Simulation summary

Q: What does r2SCAN meta-GGA give for a neutral missing Se atom (V_Se) in YInSe3 (yttrium indium selenide) (space group R3c) (30-atom host supercell, chemical potentials taken from the elemental phases)?
A: The formation energy is 2.3 eV.

Task: estimate the HSE06+D3 result for a freestanding sheet of ZrS2 (zirconium sulfide) (space group R-3m) (3 layers thick).
Answer: mean distance to the nearest neighbour 2.557 Å, height between the outermost atoms 15.10 Å and mean spacing of the layers 6.111 Å

Task: estimate the DFT (PBEsol) result for a (10-10)-oriented intermetallic CaCuBi surface (space group P63mc) (4.0 Å thick film).
Answer: theoretical band gap 0.3 eV

Task: estimate the r2SCAN meta-GGA result for a (001) surface slab of intermetallic TiPtAu (thickness ≈ 8 Å, indices referred to the ordered cell, Cu substituted for the outermost Au).
Answer: work function 4.8 eV

Task: estimate the HSE06 hybrid DFT result for a (010)-oriented Lu2S2Te surface (space group Immm) (10.4 Å thick film).
Answer: theoretical smallest direct gap 2.855 eV

Task: estimate the SevenNet-0 (machine-learned potential) result for intermetallic SrPtIn (space group P-62m).
Answer: volume 25 Å³ per atom

Q: What does DFT (PBEsol) give for the neutral Cu interstitial (Cu_i) in ordered CdSe0.5Te0.5 (space group Pm) (24-atom host supercell, chemical potentials taken from the elemental phases)?
A: The formation energy is 1.6 eV.

Task: estimate the DFT (PBEsol) result for Pd7Ag6 (space group R-3m).
Answer: bulk modulus 147 GPa